Simulation summary

Sr-Cu compound Sr5Cu3 (Fmmm, orthorhombic), substitutional gold impurity at the copper site (site 3 of 3), 1 of 12 replaced | PBEsol | electronic density of states near the Fermi level (within about 0.4 eV) 0.678 states/eV per atom
Sc2CS (R-3m, rhombohedral), neutral missing scandium atom, 28-atom host supercell | r2SCAN+rVV10 | electronic density of states near the Fermi level (within about 0.4 eV) 0.378 states/eV per atom